monoclinic ZrO2 [P21/c], Ge on Zr's site next to Ti on Zr's site, charge -2, atom: Ti with 7 O at 1.85 to 2.37 Å, part of the defect | PBEsol ΔSCF on r2SCAN geometries (remark: such values missed their lab check, which had only other elements; less sure, as charge may have moved towards the hole) | core-level Ti 2p binding-energy shift (relative to Ti on Zr's site at charge 0): -1.00 eV